{"compound": "the reaction Ni(CO)4(g) + 2 O2(g) → Ni(s) + 4 CO2(g)", "method": "CCSD(T) with measured sublimation enthalpies", "reaction enthalpy ΔH at T = 298 K [eV]": -9.66}